Simulation summary

[LDA] monoclinic Ge₄S₂TeSe (space group No. 6), 1/1 superlattice (remark: doubtful): mean clamped-ion dielectric constant = 16.74, orientationally averaged refractive index in the long-wavelength limit = 4.092
[PBE+D3(BJ)] trigonal Mo₂S₃Se (space group No. 156): mean clamped-ion dielectric constant = 13.28, orientationally averaged refractive index in the long-wavelength limit = 3.644